MgTaReZn (F-43m); PBEsol; theoretical density: 12.09 g cm⁻³; average distance from each atom to its closest neighbor: 2.731 Å; lattice parameter a: 6.307 Å; mean distance d_avg of the 8 nearest atoms from the Mg site: 2.731 Å
rhombohedral Cd1 Se1 Te1 Zn1 (R3m); Stillinger-Weber (force field); V/N: 28.1 Å^3/atom